* cubic ZnTe (F-43m, cubic), fluorine-for-tellurium substitution (FTe), q = +1, F displaced from the lattice site after relaxation: GGA-PBEsol on-site force constant of F (softest direction) 1.2 eV/Å², on-site force constant of F (intermediate direction) 2.7 eV/Å², on-site force constant of F (stiffest direction) 7.6 eV/Å²